First-principles data

Compound & Symmetry & Functional & E_form [eV per atom] \\
\hline
Na2HgBr4 & Cmmm & DFT-LDA & -1.40 \\
Cd2La2CuAgP4 & Cm & DFT (PBEsol) & -0.72 \\